Task: estimate the r2SCAN+D3(BJ)-ATM result for ordered K0.5Rb1.5BrClF2 (space group Amm2) (remark: doubtful: it includes the strain energy of another functional's geometry).
Answer: formation energy -2.1 eV atom⁻¹

Q: What does HSE06 give for Ge3Se5O (space group P1)?
A: The formation energy is -0.4 eV atom⁻¹.

Q: What does revTPSS give for TaW2VP4 (space group C2) (remark: doubtful: it includes the strain energy of another functional's geometry)?
A: The formation energy is -0.7 eV atom⁻¹.

Q: What does PBEsol give for BaCd3Sn2O8 (space group Pm)?
A: The formation energy is -1.6 eV atom⁻¹.

Q: What does PET-OMat-S (machine-learned potential) give for ZnAl6SnN8 (space group P-42m)?
A: The formation energy is -1.0 eV atom⁻¹.

Task: estimate the PBEsol result for ScPd2Cu (space group P4/mmm).
Answer: formation energy -0.7 eV atom⁻¹

Task: estimate the LDA result for MgCdO2 (space group I-42d).
Answer: formation energy -2.1 eV atom⁻¹

Q: What does PET-OMat-S (machine-learned potential) give for BaIn2Sb (space group P4mm)?
A: The formation energy is -0.5 eV atom⁻¹.

Q: What does HSE06 give for Ba2Sr2AsSbI2 (space group P2/m)?
A: The formation energy is -1.6 eV atom⁻¹.

Q: What does PET-OMat-S (machine-learned potential) give for ScPd2Ag (space group P4/mmm)?
A: The formation energy is -0.7 eV atom⁻¹.

Task: estimate the MACE-MPA-0 (machine-learned potential) result for TiNiSi (space group P-62m).
Answer: formation energy -0.8 eV atom⁻¹

Q: What does PBEsol give for MgInZr8Au2 (space group I4/mmm)?
A: The formation energy is -0.3 eV atom⁻¹.

Task: estimate the TPSS result for Cr2PdNi3P3 (space group Amm2) (remark: doubtful: it includes the strain energy of another functional's geometry).
Answer: formation energy -0.5 eV atom⁻¹

Task: estimate the PBEsol result for MgInBr2Cl (space group P4/mmm).
Answer: formation energy -1.3 eV atom⁻¹

Task: estimate the r2SCAN result for Mg2BeZnS4 (space group R3m).
Answer: formation energy -1.3 eV atom⁻¹

Q: What does r2SCAN+SOC give for Rb3K2AgBiSb (space group R3m)?
A: The formation energy is -0.5 eV atom⁻¹.

Task: estimate the r2SCAN result for ordered Cs0.75Rb0.25CN (space group Fmm2).
Answer: formation energy -0.4 eV atom⁻¹

Q: What does WC give for Ta2W5 (space group R-3m) (remark: doubtful: it includes the strain energy of another functional's geometry)?
A: The formation energy is -0.1 eV atom⁻¹.

Q: What does r2SCAN+SOC give for ZnTaN2 (space group I41/amd) (remark: doubtful: it includes the strain energy of another functional's geometry)?
A: The formation energy is -0.6 eV atom⁻¹.

Q: What does r2SCAN give for ordered CaCu2Se0.5S1.5 (space group Cm)?
A: The formation energy is -1.1 eV atom⁻¹.

Task: estimate the PBEsol result for HfRhNiZn (space group I-4m2).
Answer: formation energy -0.6 eV atom⁻¹

Q: What does PET-OMat-S (machine-learned potential) give for HfTa2V3N6 (space group P-6m2)?
A: The formation energy is -1.1 eV atom⁻¹.

Task: estimate the PET-OMAD-S (machine-learned potential) result for ordered AlP0.625Sb0.375 (space group Pm).
Answer: formation energy -0.3 eV atom⁻¹

Q: What does vdW-DF2 give for double perovskite Sr2AlTaO6?
A: The formation energy is -3.5 eV atom⁻¹.

Task: estimate the MS-PBEl result for ordered Nb0.5Ta0.5Al3 (space group P4/mmm).
Answer: formation energy -0.4 eV atom⁻¹

Q: What does LDA give for MoRh3Zn2 (space group P4/mmm) (remark: doubtful: it includes the strain energy of another functional's geometry)?
A: The formation energy is -0.3 eV atom⁻¹.

Q: What does vdW-DF2 give for ordered IrAsTe0.75Se0.25 (space group R3)?
A: The formation energy is -0.3 eV atom⁻¹.

Task: estimate the r2SCAN+D3(BJ) result for Na2TlNbO4 (space group I-42m).
Answer: formation energy -2.2 eV atom⁻¹

Task: estimate the PBEsol result for Rb2LiTlI4 (space group P2/m).
Answer: formation energy -1.3 eV atom⁻¹

Task: estimate the BEEF-vdW result for ordered ZnSe0.5S0.25Te0.25 (space group Pm) (remark: doubtful: it relaxed to a cell whose proportions differ from the given one's by over 8%).
Answer: formation energy -0.5 eV atom⁻¹

Task: estimate the PET-OMat-S (machine-learned potential) result for Ti4GaSiC2 (space group P-6m2).
Answer: formation energy -0.8 eV atom⁻¹

Q: What does RPA@r2SCAN give for Ti2TaW3 (space group Cmmm)?
A: The formation energy is 0.1 eV atom⁻¹.